DFT results

We ran r2SCAN on trigonal Mo₂Ru₃Nb₄ (P3̄m1) and found that its resistivity from phonons at 300 K (in the basal plane) is 64.05 μΩ cm, its resistivity from phonons at 300 K (along c) is 39.00 μΩ cm, its electron-phonon coupling constant λ is 0.995 and its electrons' mean free path at 300 K is 2.352 nm. As measured, HfB2 (P6/mmm) has a resistivity of 11 μΩ cm. We ran r2SCAN on AlB2-type hafnium diboride (P6/mmm) and found that its resistivity from phonons at 300 K (in the basal plane) is 4.693 μΩ cm, its electron-phonon coupling constant λ is 0.134 and its electrons' mean free path at 300 K is 45.72 nm. When Sc2Se (P63/mmc) is calculated with r2SCAN, the resistivity from phonons at 300 K (in the basal plane) is 96.79 μΩ cm, the resistivity from phonons at 300 K (along c) is 113.1 μΩ cm, the electron-phonon coupling constant λ is 0.748 and the electrons' mean free path at 300 K is 1.521 nm. When hexagonal Pt₃W (P6₃/mmc) is calculated with PBEsol, the resistivity from phonons at 300 K (in the basal plane) is 16.48 μΩ cm, the resistivity from phonons at 300 K (along c) is 47.60 μΩ cm, the electron-phonon coupling constant λ is 0.294 and the electrons' mean free path at 300 K is 7.452 nm.